- PrMg(110) on a MgAl$_2$O$_4$(110) substrate: r2SCAN+rVV10 with HSE06 band edges (remark: this method failed a lab check: a barrier's change between two metals on one substrate; 4f levels left out) electron barrier 2.47 eV, hole barrier 4.80 eV